{"formula": "Al3Mo2", "sg": "I4/mmm", "case": "biaxially strained by +1.2% in the (001) plane", "xc": "r²SCAN", "(001) out-of-plane strain [%]": -0.978}
{"formula": "BiGd2O2", "sg": "I4/mmm", "case": "biaxially strained by +2% in the (001) plane", "xc": "GGA-PBEsol", "(001) out-of-plane strain [%]": -1.409}
{"formula": "RhNi4", "sg": "I4/mmm", "case": "+1% biaxial strain in the (001) plane", "xc": "GGA-PBEsol", "(001) out-of-plane strain [%]": -1.289}
{"formula": "Cu3Ti2", "sg": "I4/mmm", "case": "biaxially strained by +0.5% in the (001) plane", "xc": "GGA-PBEsol", "(001) out-of-plane strain [%]": -0.686}
{"formula": "BiGa2Mg5", "sg": "I4/mmm", "case": "biaxially strained by +0.8% in the (001) plane", "xc": "r²SCAN", "(001) out-of-plane strain [%]": -0.670}
{"formula": "N4TaZr4", "sg": "I4/m", "case": "biaxially strained by +2% in the (001) plane", "xc": "r²SCAN", "(001) out-of-plane strain [%]": -0.933}
{"formula": "Au6LaSi2", "sg": "P4/mmm", "case": "biaxially strained by -1.6% in the (001) plane", "xc": "r²SCAN", "(001) out-of-plane strain [%]": 2.697}
{"formula": "FeO6Sr2Ta", "sg": "P4/mmm", "case": "biaxially strained by +3% in the (001) plane", "xc": "r²SCAN", "(001) out-of-plane strain [%]": -2.037}
{"formula": "LaMnNP", "sg": "P4/nmm", "case": "biaxially strained by +3% in the (001) plane", "xc": "GGA-PBEsol", "(001) out-of-plane strain [%]": -3.198}
{"formula": "Co2B", "sg": "I4/mcm", "case": "+2.4% biaxial strain in the (001) plane", "xc": "GGA-PBEsol", "(001) out-of-plane strain [%]": -2.542}
{"formula": "AuCuGa2La", "sg": "P4/nmm", "case": "biaxially strained by +0.5% in the (001) plane", "xc": "r²SCAN", "(001) out-of-plane strain [%]": -0.525}
{"formula": "Hf3Y4", "sg": "I4/mmm", "case": "biaxially strained by +2% in the (001) plane", "xc": "r²SCAN", "(001) out-of-plane strain [%]": -2.892}
{"formula": "CaO4Ru", "sg": "I4_1/amd", "case": "biaxially strained by -3% in the (001) plane", "xc": "r²SCAN", "(001) out-of-plane strain [%]": 2.032}
{"formula": "RbAu2PSe4", "sg": "I222", "case": "+1.5% biaxial strain in the (001) plane", "xc": "HSE06", "(001) out-of-plane strain [%]": -1.116}
{"formula": "LaCrCl2F4", "sg": "I4/mmm", "case": "+2% biaxial strain in the (001) plane", "xc": "GGA-PBEsol", "(001) out-of-plane strain [%]": -0.360}
{"formula": "AgBaMg2Si", "sg": "I4mm", "case": "biaxially strained by +1% in the (001) plane", "xc": "r²SCAN", "(001) out-of-plane strain [%]": -0.955}
{"formula": "CdHgOTe", "sg": "P-4", "case": "+0.75% biaxial strain in the (001) plane", "xc": "r²SCAN", "(001) out-of-plane strain [%]": -1.211}
{"formula": "CuAl2-type FeSn2", "case": "biaxially strained by -0.8% in the (001) plane", "xc": "GGA-PBEsol", "(001) out-of-plane strain [%]": 0.426}
{"formula": "La5CoSn", "sg": "P4/mmm", "case": "-3.6% biaxial strain in the (001) plane", "xc": "r²SCAN", "(001) out-of-plane strain [%]": 4.417}
{"formula": "OsPt3Si4Y2", "sg": "P-4m2", "case": "biaxially strained by -1.2% in the (001) plane", "xc": "r²SCAN", "(001) out-of-plane strain [%]": 1.254}
{"formula": "CdMgS4Zn2", "sg": "I-42m", "case": "biaxially strained by +0.75% in the (001) plane", "xc": "HSE06", "(001) out-of-plane strain [%]": -0.938}
{"formula": "scheelite-type BaMoO4", "sg": "I41/a", "case": "-3% biaxial strain in the (001) plane", "xc": "HSE06", "(001) out-of-plane strain [%]": 3.129}
{"formula": "FeNi2V", "sg": "P4/mmm", "case": "biaxially strained by +1% in the (001) plane", "xc": "GGA-PBEsol", "remark": "doubtful", "(001) out-of-plane strain [%]": -0.923}
{"formula": "Mn4Nb5Ru", "sg": "P4/mmm", "case": "biaxially strained by +2% in the (001) plane", "xc": "r²SCAN", "(001) out-of-plane strain [%]": -1.217}
{"formula": "LiCd2GaS4", "sg": "I-4", "case": "+3% biaxial strain in the (001) plane", "xc": "HSE06", "(001) out-of-plane strain [%]": -3.863}
{"formula": "B2Mo2Ta", "sg": "P4/mbm", "case": "biaxially strained by +2.4% in the (001) plane", "xc": "r²SCAN", "(001) out-of-plane strain [%]": -1.444}
{"formula": "Sc3Rh2Pt", "sg": "P4/mmm", "case": "-3% biaxial strain in the (001) plane", "xc": "r²SCAN", "(001) out-of-plane strain [%]": 4.080}
{"formula": "CdSc2Zr", "sg": "P4/mmm", "case": "biaxially strained by +0.75% in the (001) plane", "xc": "r²SCAN", "(001) out-of-plane strain [%]": -0.993}
{"formula": "CoInMn2N", "sg": "P4/mmm", "case": "biaxially strained by +1% in the (001) plane", "xc": "GGA-PBEsol", "(001) out-of-plane strain [%]": -0.871}
{"formula": "Al8CoNiRh6", "sg": "I4/mmm", "case": "biaxially strained by +3% in the (001) plane", "xc": "r²SCAN", "(001) out-of-plane strain [%]": -1.998}
{"formula": "Pb2SSe", "sg": "P4/mmm", "case": "biaxially strained by -1.5% in the (001) plane", "xc": "r²SCAN", "(001) out-of-plane strain [%]": 0.366}
{"formula": "CaFeNiSi2", "sg": "I-4m2", "case": "biaxially strained by -3% in the (001) plane", "xc": "r²SCAN", "(001) out-of-plane strain [%]": 2.604}